Calculated properties

Calculations on an interstitial H2O (molecular or as 2 OH) in low-density amorphous InGaZnO4 (ρ = 5.53 g/cm³) with DD-PBE0 (remark: a learned potential made the glass; not checked against measurements, and a related check on crystals missed) yield a standard deviation over sites beside voids of the energy as two hydroxyls minus that as the intact molecule of 0.39 eV.